formula & space group & functional & rigidity modulus [GPa] & Young's modulus [GPa] & Poisson coefficient & calculated density [g cm⁻³] & incompressibility K [GPa] & universal anisotropy factor AU \\
\hline
NiFeGaO4 & P4122 & r2SCAN+U & 85.1 & 224 & 0.32 & 5.71 & 205 & 0.21 \\
InSn & P21/m & r²SCAN & 17.1 & 45.8 & 0.34 & 7.13 & 47.0 & 3.0 \\